[AM05] NaCuBi2O2Se2 [No. 115] (remark: doubtful: it includes the strain energy of another functional's geometry): energy of formation = -0.7 eV/atom
[PET-MAD-S 1.6 (machine-learned potential)] BaPbSe3 [No. 140]: energy of formation = -1.1 eV/atom
[HSE06] PbSi4C [No. 156] (remark: doubtful: it includes the strain energy of another functional's geometry): energy of formation = 0.3 eV/atom
[r2SCAN+D3(BJ)] Hf3VS4Se4 [No. 164]: energy of formation = -1.5 eV/atom